| formula | space group | theory | number of electrons in occupied 4d states per Ag atom | centre of gravity of the occupied Ag 4d states with respect to the top of the valence band [eV] | number of electrons in occupied 3d states per Cr atom | centre of gravity of the occupied Cr 3d states with respect to the top of the valence band [eV] | number of electrons in occupied 2p states per F atom | centre of gravity of the occupied F 2p states with respect to the top of the valence band [eV] |
|---|---|---|---|---|---|---|---|---|
| trigonal CrMgAgF6 | No. 163 | r²SCAN+U | 10 | -0.62 | 3.9 | -2.77 | 5.7 | -4.49 |